crystal & case & functional & remark & result \\
\hline
β-Si$_3$N$_4$(10$\bar{1}$0) with a mixed termination of 4.5 NH$_2$ nm⁻² and 4.5 NH nm⁻² & etch step (*N)2SiF2 + HF(g) → (*N)SiF3 + *NH (HF breaking the Si-N back bond; once the site has reacted with 1 HF), 1.32 nm² cell & r2SCAN+rVV10 & not checked against measurements & reactant adsorption energy (negative if bound) -0.93 eV; energy change on forming the product from the separated reactants -1.12 eV \\
H-covered Si(110) & reaction Si(SiH3)4(g) + H* → Si(SiH3)3* + SiH4(g) (exchange with a surface group; the two bonds swap partners) at a surface Si atom, 1.25 nm² cell & rev-vdW-DF2//r2SCAN+rVV10 & not checked against measurements & reactant adsorption energy (negative if bound) -0.41 eV; final-state energy with the by-product desorbed, referenced to the isolated reactants -0.38 eV \\
2×1-reconstructed Si$_{0.5}$Ge$_{0.5}$(100) surface, one F per dimer atom & etch step (*Ge)(*Si)SiF2 + F2(g) → (*Si)SiF3 + *GeF (F2 breaking the Si-Ge back bond; once the site has reacted with 1 F2), at a site where one Si atom starts bonded to F at 1.59, F at 1.59, Si at 2.34, Ge at 2.38 Å, 1.22 nm² cell & r2SCAN+rVV10 & not checked against measurements; one random arrangement of the alloy & adsorption energy before reaction (negative if bound) -0.23 eV \\
siloxane-terminated α-quartz SiO$_2$(0001), bare & etch step (*O)3SiF + H2O(g) → (*O)2SiF(OH) + *OH (H2O breaking the Si-O back bond; once the site has reacted with 1 HF), 1.44 nm² cell & HSE06-D3(BJ)//r2SCAN+rVV10 with a ωB97M-V cluster correction & not checked against measurements & reactant adsorption energy (negative if bound) -0.27 eV; energy change on forming the product from the separated reactants 0.12 eV \\
Cl/Ge(001)-(2×1), Cl-covered everywhere but the reaction site & reaction C2H4(g) → C2H4* (addition to dangling bonds; one C atom bonds to each site) at the two atoms of one dimer (bare Ge and bare Ge), 2.56 nm² cell & r2SCAN+rVV10 & not checked against measurements & adsorption energy before reaction (negative if bound) -1.11 eV; E(product) − E(separated reactants) -1.75 eV \\
AlN(10$\bar{1}$0) with each topmost Al capped by one NH$_2$ and each topmost N by one H & etch step *Al + *NH2 + HCl(g) → *Al-Cl + NH3(g) (HCl turning NH2 into NH3; once the site has reacted with 1 HCl), 0.93 nm² cell & HSE06-D3(BJ)//r2SCAN+rVV10 & not checked against measurements & reactant adsorption energy (negative if bound) -0.35 eV \\
clean ($\bar{1}$11) face of m-HfO$_2$ & reaction SiH3(NSi2H6) → SiH3* + NSi2H6* (dissociative adsorption), 1.31 nm² cell & rev-vdW-DF2//r2SCAN+rVV10 & not checked against measurements & reactant adsorption energy (negative if bound) -1.45 eV; E(product) − E(separated reactants) -1.92 eV \\
LaF3(0001) & ligand transfer F* + GaCl3 → Cl* + GaFCl2, which hands Cl to a top La atom (originally bonded to 9 F), 1.33 nm² cell & rev-vdW-DF2//r2SCAN+rVV10 & not checked against measurements & adsorption energy before reaction (negative if bound) -1.40 eV; energy change of reaction, separated reactants to products after desorption 0.24 eV; reaction energy with products still adsorbed, relative to the separated reactants -0.54 eV; desorption energy (E$_{des}$) of the gas-phase product 0.78 eV \\
pristine wurtzite ZnO(10$\bar{1}$0) & reaction Si2Cl6 → SiCl3* + SiCl3* (dissociative adsorption; SiCl3 = trichlorosilyl), 1.34 nm² cell & r2SCAN+rVV10 & not checked against measurements & adsorption energy before reaction (negative if bound) -2.27 eV; E(product) − E(separated reactants) -2.98 eV \\
hydroxylated α-Al2O3(0001), with 15.3 bridging OH per nm² & reaction O-H* + Ir(acac)3 → O-Ir(acac)2* + Hacac (first ligand exchange), 1.37 nm² cell & rev-vdW-DF2//r2SCAN+rVV10 & not checked against measurements; a bond of the adsorbed molecule has already changed; a structure isn't fully relaxed & adsorption energy before reaction (negative if bound) -0.75 eV \\